Simulation summary

| Crystal | Symmetry | System | Method | Result |
|---|---|---|---|---|
| Cu2Ni(0 1 0) surface | Immm, #71 | 3.6 Å film | PBE | mean distance to the closest neighbouring atom 2.452 Å; height difference between the highest and lowest nuclei in the film 1.836 Å; minimum distance between any two atoms 2.452 Å |
| Zn2SeTe(11-20) surface | P3m1, #156 | 8.3 Å film | MACE-MPA-0 (machine-learned potential) | specific surface energy 0.17 J/m² |